Calculated properties

r2SCAN run on Ca2Cd2ZnO5 [R-3m, no. 166] finished: heat of formation = -2.1 eV atom⁻¹
VASP (PBEsol with hybrid band edges) run on SnO:In ([In] = 10^17.65 cm⁻³, growth temperature 475 °C, anion share 1) finished: log₁₀(p/cm⁻³) = 17.60, EA − EV = 0.0833 eV, dopant supersaturation = -0.265 eV
r2SCAN+rVV10 run on AcAuH2 [Fm-3m], (100) surface finished: specific surface energy = 0.7 J/m^2
PBE run on RhSi2 [Fm-3m, no. 225] finished: total magnetic moment per atom = 0.0 μB per atom
r2SCAN run on Ca2IrB [P-3m1, no. 164] finished: volume = 20 Å³/atom
Our DFT code (PBEsol) run on HfO2: monoclinic HfO2 with 3 C and 1 Ti added, and 1 Hf and 1 O removed, in charge state +2, structure 5541a7 finished: E − E_initial = -0.37 eV
r2SCAN run on AcInGe [I41md, no. 109] finished: volume = 29 Å³/atom
r2SCAN+rVV10 run on ZrSeS [P2/m, no. 10], (101) face finished: specific surface energy = 0.3 J/m^2